First-principles data

According to MACE-MPA-0 (machine-learned potential), Cu₄Pd₃Sn₃ (space group No. 156) has a lowest zone-center optical phonon frequency (negative if imaginary) of 38.51 cm-1. According to SevenNet-l3i5+D3(BJ) (machine-learned potential), C24H15F6O8SbS8 (space group P-1) has a lowest zone-center optical phonon frequency (negative if imaginary) of -707.1 cm-1. According to PET-MAD-S 1.6 (machine-learned potential), LaCu₃Al₂ (space group No. 191) has a lowest zone-center optical phonon frequency (negative if imaginary) of 38.14 cm-1. At the rVV10 level, C20H10N2 (space group P-1) (at 4 GPa) (remark: doubtful: the cell isn't fully relaxed) shows a lowest zone-center optical phonon frequency (negative if imaginary) of 59.86 cm-1. According to PET-MAD-S 1.6 (machine-learned potential), KHg₂Cl₅ (space group No. 71) has a lowest zone-center optical phonon frequency (negative if imaginary) of -71.20 cm-1. At the rigid-ion Morse (force field) level, Ca₄ZnO₅ (space group No. 79) shows a lowest zone-center optical phonon frequency (negative if imaginary) of 108.1 cm-1. According to HSE06+D3, SiHBr3 (space group P63) (at 8 GPa) has a lowest zone-center optical phonon frequency (negative if imaginary) of 72.61 cm-1. According to DFT-HSE06, SrPdIrAl₅ (space group No. 44) has a lowest zone-center optical phonon frequency (negative if imaginary) of 73.67 cm-1. At the SevenNet-l3i5 (machine-learned potential) level, Zn4NiAgGa2 (space group P4/mmm) shows a lowest zone-center optical phonon frequency (negative if imaginary) of -54.75 cm-1. At the DFT-PBEsol level, Nb₃Al₂Mo₄ (space group No. 164) shows a lowest zone-center optical phonon frequency (negative if imaginary) of 102.0 cm-1. At the r2SCAN+D3(BJ) level, C₁₄H₁₂N₂S₄ (space group No. 2) shows a lowest zone-center optical phonon frequency (negative if imaginary) of 55.40 cm-1. According to rVV10, CFN (space group No. 129) has a lowest zone-center optical phonon frequency (negative if imaginary) of 59.24 cm-1. At the MACE-MPA-0 (machine-learned potential) level, MnCo₂Tl₃ (space group No. 123) shows a lowest zone-center optical phonon frequency (negative if imaginary) of 49.22 cm-1. At the DFT-HSE06 level, Hf₂OsIn (space group No. 123) shows a lowest zone-center optical phonon frequency (negative if imaginary) of 60.60 cm-1. According to HSE06+D3, bromoform (CHBr₃) (space group No. 173) (under 4.5 GPa) has a lowest zone-center optical phonon frequency (negative if imaginary) of 53.71 cm-1. At the PET-OMat-S (machine-learned potential) level, Cr₂Au₃Cu (space group No. 123) (remark: not the ground state) shows a lowest zone-center optical phonon frequency (negative if imaginary) of 64.42 cm-1. At the PET-OMat-S (machine-learned potential) level, Ca₂Zr₂S₃O₃ (space group No. 42) shows a lowest zone-center optical phonon frequency (negative if imaginary) of -98.42 cm-1. According to PET-OMat-S (machine-learned potential), CrV2CN2 (space group I4/mmm) (remark: not the ground state) has a lowest zone-center optical phonon frequency (negative if imaginary) of -142.8 cm-1. At the PET-OMat-S (machine-learned potential) level, Ta₃Fe₂Au (space group No. 123) shows a lowest zone-center optical phonon frequency (negative if imaginary) of 63.87 cm-1. At the MACE-MPA-0 (machine-learned potential) level, ZrRuCoAl (space group No. 216) shows a lowest zone-center optical phonon frequency (negative if imaginary) of 204.7 cm-1. According to DFT-PBEsol, Pt₅PbGe (space group No. 123) has a lowest zone-center optical phonon frequency (negative if imaginary) of 58.95 cm-1. According to MACE-MPA-0 (machine-learned potential), Sc₃Ru₂Ga (space group No. 123) has a lowest zone-center optical phonon frequency (negative if imaginary) of 92.05 cm-1. At the PET-OMat-S+D3(BJ) (machine-learned potential) level, Hg4As3P5 (space group P1) shows a lowest zone-center optical phonon frequency (negative if imaginary) of 31.98 cm-1. According to SevenNet-l3i5 (machine-learned potential), TaZrSe₂ (space group No. 194) has a lowest zone-center optical phonon frequency (negative if imaginary) of 14.01 cm-1.